orthorhombic AgZn2AlSe2S2 (Fmm2) by DFT (LDA) -> energy of mixing from AgZn2AlSe4 and AgZn2AlS4 in the I-42m structure 7.084 meV/atom